{"formula": "TaV₂W₃", "sg": "Cmmm", "xc": "PET-OMat-S (machine-learned potential)", "Voigt–Reuss–Hill shear modulus [GPa]": 74.55, "Hill-averaged Young's modulus [GPa]": 202.5}
{"formula": "Fe₈Co₄NiPd₃", "sg": "Pmm2", "xc": "PET-OMat-S (machine-learned potential)", "Voigt–Reuss–Hill shear modulus [GPa]": 30.84, "Hill-averaged Young's modulus [GPa]": 84.30, "highest Gamma-point phonon wavenumber of the calculated cell [cm⁻¹]": 269.6, "Poisson's ratio (Voigt–Reuss–Hill average)": 0.367, "isotropic aggregate V_P [km/s]": 4.057, "transverse sound velocity v_t of the polycrystalline aggregate [km/s]": 1.860}
{"formula": "Ag4I3Br", "sg": "Pm-3m", "xc": "vdW-DF2", "Voigt–Reuss–Hill shear modulus [GPa]": 10.18, "Hill-averaged Young's modulus [GPa]": 27.63, "highest Gamma-point phonon wavenumber of the calculated cell [cm⁻¹]": 97.97, "mixing enthalpy with respect to Fm3̄m AgBr and Fm3̄m AgI [meV atom⁻¹]": 6.003, "Poisson's ratio (Voigt–Reuss–Hill average)": 0.357, "isotropic aggregate V_P [km/s]": 2.803}
{"formula": "KNaZn2F6", "sg": "Fm-3m", "xc": "DFT-PBE", "Voigt–Reuss–Hill shear modulus [GPa]": 31.45, "Hill-averaged Young's modulus [GPa]": 82.40, "highest Gamma-point phonon wavenumber of the calculated cell [cm⁻¹]": 516.5, "Poisson's ratio (Voigt–Reuss–Hill average)": 0.310, "isotropic aggregate V_P [km/s]": 5.552, "transverse sound velocity v_t of the polycrystalline aggregate [km/s]": 2.913}
{"formula": "In5GaAl4P4As6", "sg": "Pm", "xc": "PET-OMAD-S (machine-learned potential)", "Voigt–Reuss–Hill shear modulus [GPa]": 30.60, "Hill-averaged Young's modulus [GPa]": 79.20, "highest Gamma-point phonon wavenumber of the calculated cell [cm⁻¹]": 425.9, "mixing enthalpy with respect to Cm Ga₃Al₂P₂As₃ and Cm In₃Al₂P₂As₃ [meV atom⁻¹]": 0.019}
{"formula": "TiV3O8", "sg": "P2/m", "xc": "MACE-MPA-0 (machine-learned potential)", "Voigt–Reuss–Hill shear modulus [GPa]": 83.05, "Hill-averaged Young's modulus [GPa]": 219.8, "Poisson's ratio (Voigt–Reuss–Hill average)": 0.323}
{"formula": "Sc₂Nb₂BC", "sg": "Cm", "xc": "PET-OMAD-S (machine-learned potential)", "Voigt–Reuss–Hill shear modulus [GPa]": 38.58, "Hill-averaged Young's modulus [GPa]": 102.7, "Poisson's ratio (Voigt–Reuss–Hill average)": 0.331}
{"formula": "Na₂TaNbO₆", "sg": "P4/m", "xc": "DFT-PBE", "Voigt–Reuss–Hill shear modulus [GPa]": 107.2, "Hill-averaged Young's modulus [GPa]": 254.1}
{"formula": "Mg₃CdO₄", "sg": "Pm3̄m", "xc": "MACE-MPA-0 (machine-learned potential)", "Voigt–Reuss–Hill shear modulus [GPa]": 78.44, "Hill-averaged Young's modulus [GPa]": 198.5, "mixing enthalpy with respect to Fm3̄m MgO and Fm3̄m CdO [meV atom⁻¹]": 124.2, "Poisson's ratio (Voigt–Reuss–Hill average)": 0.265, "isotropic aggregate V_P [km/s]": 7.211, "transverse sound velocity v_t of the polycrystalline aggregate [km/s]": 4.075}
{"formula": "Hf₅CN₄", "sg": "Immm", "xc": "MACE-MPA-0 (machine-learned potential)", "Voigt–Reuss–Hill shear modulus [GPa]": 158.9, "Hill-averaged Young's modulus [GPa]": 402.2, "Poisson's ratio (Voigt–Reuss–Hill average)": 0.266}
{"formula": "Al₄PSb₂As", "sg": "Cm", "xc": "DFT-PBE", "Voigt–Reuss–Hill shear modulus [GPa]": 34.89, "Hill-averaged Young's modulus [GPa]": 87.69, "highest Gamma-point phonon wavenumber of the calculated cell [cm⁻¹]": 390.2, "mixing enthalpy with respect to Cm Al₄PAs₃ and Cm Al₄PSb₃ [meV atom⁻¹]": 8.163, "Poisson's ratio (Voigt–Reuss–Hill average)": 0.257, "estimated Vickers hardness (empirical correlation) [GPa]": 5.268}
{"formula": "Y₂Sc₃N₅", "sg": "Immm", "xc": "MACE-MPA-0 (machine-learned potential)", "Voigt–Reuss–Hill shear modulus [GPa]": 142.0, "Hill-averaged Young's modulus [GPa]": 340.1}
{"formula": "Mg2TiGeO6", "sg": "R3", "xc": "SevenNet-l3i5 (machine-learned potential)", "Voigt–Reuss–Hill shear modulus [GPa]": 79.65, "Hill-averaged Young's modulus [GPa]": 205.8, "highest Gamma-point phonon wavenumber of the calculated cell [cm⁻¹]": 676.2, "mixing enthalpy with respect to R3̄ MgTiO₃ and R3̄ MgGeO₃ [meV atom⁻¹]": 27.37, "Poisson's ratio (Voigt–Reuss–Hill average)": 0.292, "isotropic aggregate V_P [km/s]": 7.976}
{"formula": "Cs₇KF₈", "sg": "Fm3̄m", "xc": "PET-MAD-S 1.6+D3(BJ) (machine-learned potential)", "Voigt–Reuss–Hill shear modulus [GPa]": 12.22, "Hill-averaged Young's modulus [GPa]": 31.70, "second-order elastic constant C11 [GPa]": 54.88, "second-order elastic constant C12 [GPa]": 11.61, "second-order elastic constant C44 [GPa]": 8.18, "highest Gamma-point phonon wavenumber of the calculated cell [cm⁻¹]": 238.1}
{"formula": "Cu₆In₃ScGa₂O₁₂", "sg": "P3̄1m", "xc": "MACE-MPA-0 (machine-learned potential)", "Voigt–Reuss–Hill shear modulus [GPa]": 43.17, "Hill-averaged Young's modulus [GPa]": 116.6, "highest Gamma-point phonon wavenumber of the calculated cell [cm⁻¹]": 671.1, "mixing enthalpy with respect to P3̄m1 Cu₂InGaO₄ and P3̄m1 Cu₂InScO₄ [meV atom⁻¹]": 8.342, "Poisson's ratio (Voigt–Reuss–Hill average)": 0.350, "isotropic aggregate V_P [km/s]": 5.690}
{"formula": "SiCO₄", "sg": "C222₁", "xc": "SevenNet-0+D3(BJ) (machine-learned potential)", "Voigt–Reuss–Hill shear modulus [GPa]": 58.20, "Hill-averaged Young's modulus [GPa]": 128.0}
{"formula": "Pt₃Te₄S₂", "sg": "R3", "xc": "PET-OMat-S (machine-learned potential)", "Voigt–Reuss–Hill shear modulus [GPa]": 25.02, "Hill-averaged Young's modulus [GPa]": 62.78, "second-order elastic constant C11 [GPa]": 135.6, "second-order elastic constant C12 [GPa]": 46.07, "second-order elastic constant C13 [GPa]": 26.39, "second-order elastic constant C33 [GPa]": 29.95}
{"formula": "Sr₂TeSe", "sg": "P4/mmm", "xc": "DFT-PBE", "Voigt–Reuss–Hill shear modulus [GPa]": 24.67, "Hill-averaged Young's modulus [GPa]": 60.68, "Poisson's ratio (Voigt–Reuss–Hill average)": 0.230, "isotropic aggregate V_P [km/s]": 3.933, "transverse sound velocity v_t of the polycrystalline aggregate [km/s]": 2.329, "elastic Debye temperature θ_D [K]": 235.1}
{"formula": "FeCo₂Ni₂Pd₃", "sg": "Pm", "xc": "MACE-MPA-0 (machine-learned potential)", "Voigt–Reuss–Hill shear modulus [GPa]": 77.39, "Hill-averaged Young's modulus [GPa]": 202.3, "highest Gamma-point phonon wavenumber of the calculated cell [cm⁻¹]": 248.1, "mixing enthalpy with respect to Pm FeCo₂Ni₅ and Pm FeCo₂Pd₅ [meV atom⁻¹]": 27.89}
{"formula": "ferroelectric lithium niobate", "xc": "DFT-r2SCAN", "Voigt–Reuss–Hill shear modulus [GPa]": 66.88, "Hill-averaged Young's modulus [GPa]": 168.5, "second-order elastic constant C11 [GPa]": 206.8, "second-order elastic constant C12 [GPa]": 62.14, "second-order elastic constant C13 [GPa]": 68.92, "second-order elastic constant C33 [GPa]": 240.8, "measured": "shear modulus = 66.86 GPa (trigonal, single crystal, 298 K, Hill average of single-crystal constants, adiabatic, ultrasonic pulse), Young's modulus = 170 GPa, C11 = 203 GPa (single crystal), C12 = 53 GPa (single crystal), C13 = 75 GPa (single crystal), C33 = 242.4 GPa (single crystal, constant electric field)"}
{"formula": "CdZn₄S₄Se", "sg": "R3m", "xc": "PET-OMAD-S (machine-learned potential)", "Voigt–Reuss–Hill shear modulus [GPa]": 28.46, "Hill-averaged Young's modulus [GPa]": 74.98, "second-order elastic constant C11 [GPa]": 105.5, "second-order elastic constant C12 [GPa]": 52.19, "second-order elastic constant C13 [GPa]": 41.53, "second-order elastic constant C33 [GPa]": 135.1}
{"formula": "Ni₂GaAl₂", "sg": "P3m1", "xc": "SevenNet-0 (machine-learned potential)", "Voigt–Reuss–Hill shear modulus [GPa]": 39.39, "Hill-averaged Young's modulus [GPa]": 107.5, "second-order elastic constant C11 [GPa]": 180.5, "second-order elastic constant C12 [GPa]": 105.6, "second-order elastic constant C13 [GPa]": 96.49, "second-order elastic constant C33 [GPa]": 231.3}
{"formula": "zinc-blende InAs", "sg": "F-43m", "xc": "DFT-r2SCAN", "remark": "doubtful", "Voigt–Reuss–Hill shear modulus [GPa]": 28.14, "Hill-averaged Young's modulus [GPa]": 72.35, "Poisson's ratio (Voigt–Reuss–Hill average)": 0.286, "isotropic aggregate V_P [km/s]": 4.118, "transverse sound velocity v_t of the polycrystalline aggregate [km/s]": 2.256, "elastic Debye temperature θ_D [K]": 245.2, "measured": "shear modulus = 31.4 GPa (zincblende, isotropic polycrystal average), Young's modulus = 74 GPa, Poisson's ratio = 0.28 (polycrystal), longitudinal speed of sound = 4.2 km/s, transverse speed of sound = 2.35 km/s, Debye temperature = 249 K (bulk value)"}
{"formula": "Ru₄Co₂Cu₂Al₇", "sg": "Cm", "xc": "SevenNet-l3i5 (machine-learned potential)", "Voigt–Reuss–Hill shear modulus [GPa]": 53.42, "Hill-averaged Young's modulus [GPa]": 145.1, "Poisson's ratio (Voigt–Reuss–Hill average)": 0.358}